- Ag4TeSe5 [I4/m], (1 1 0) face, 18.5 Å slab: PBEsol electron work function 4.82 eV
- MgFe2 [P63/mmc], (10-10) face, 4.1 Å slab: HSE06 electron work function 3.63 eV
- HfTiMoPd [P4mm], (1 1 0) face, 4.6 Å slab: mBEEF electron work function 4.23 eV
- Ni2Sn [P63/mmc], (11-20) face, 8.5 Å slab: HSE06 electron work function 4.69 eV